formula; symmetry; theory; magnetisation [T]; spin polarisation at Fermi level [%]
NiRh6Ir2; P-1; r2SCAN; 0.23; 1